crystal, symmetry, case, method, remark, result
MnHg3Se4, "P-43m, No. 215", +1% biaxial strain in the (111) plane, HSE06, doubtful, computed VBM–CBM gap 0.2 eV
CeIr3B, "Pm-3m, No. 221", -2.4% biaxial strain in the (001) plane, LDA, -, electronic DOS in a window of about ±0.2 eV centered on the Fermi energy 2.051 states/eV per atom; max. atomic spin moment m_s 0.000 μ_B
Zr4Ir2Co, "R-3m, No. 166", at 16 GPa, PBEsol, -, magnetic moment 0.1 Bohr magnetons per atom
Cs2AuSb, "Cmcm, No. 63", -, r2SCAN, doubtful, CBM effective mass 0.61 m_0
La9Ni2Sn3, "P-3m1, No. 164", -, PET-OMat-S (machine-learned potential), -, E_f -0.4 eV per atom
PdPtMnTe6, P312, -, PBEsol+SOC, -, electronic DOS in a window of about ±0.2 eV centered on the Fermi energy 0.568 states/eV per atom; max. atomic spin moment m_s 2.761 μ_B; largest absolute orbital contribution to an atom's magnetic moment 0.085 μ_B
LaCdIn2Al4, P4/mmm, -, HSE06, -, computed VBM–CBM gap 0.0 eV
Nb10Mo, "C2/m, No. 12", at 6 GPa, HSE06, -, electronic DOS in a window of about ±0.4 eV centered on the Fermi energy 0.992 states/eV per atom
Ag3ZrSe4, Pc, -, PET-OMat-S (machine-learned potential), -, Hill-averaged shear modulus G_H 4.22 GPa; Young's modulus E in the Hill approximation 11.97 GPa; highest zone-center phonon frequency of the computed cell 260.2 cm⁻¹; ΔE vs. Fmm2 order 22.40 meV atom⁻¹; ν_VRH 0.418; longitudinal sound speed in the polycrystalline material 2.363 km/s
TiCo7, P-6m2, -, PBEsol, doubtful, single-crystal elastic constant C13 134.9 GPa; single-crystal elastic constant C33 416.8 GPa; single-crystal elastic constant C44 93.26 GPa; max. atomic spin moment m_s 1.452 μ_B; ν_VRH 0.317; longitudinal sound speed in the polycrystalline material 6.340 km/s
Sc2Y2GaSb5, "R-3m, No. 166", -, PET-OMAD-S (machine-learned potential), -, lowest q = 0 optical phonon frequency ν_opt (minus sign if imaginary) 43.23 cm⁻¹
beta-mercury sulfide, "F-43m, No. 216", -3.6% uniaxial strain along [111], r2SCAN, -, E_strain 6.307 meV atom⁻¹; uniaxial stress σ (positive in tension) -2.071 GPa
Sr2GeTe4, "P21/m, No. 11", -, PET-OMat-S (machine-learned potential), without LO-TO splitting, highest-frequency Γ mode without LO–TO splitting 225 cm⁻¹
In7P5As2, "I-4m2, No. 119", +4.5% biaxial strain in the (100) plane, SCAN+rVV10, -, computed VBM–CBM gap 0.0 eV
Sc4InSnC2, P-6m2, -, GAM, -, E_f -0.2 eV per atom
ZnHF, "Pmn21, No. 31", on the lattice of MgHF, vdW-DF-C09, -, hole effective mass (harmonic mean over directions) 0.609 m_0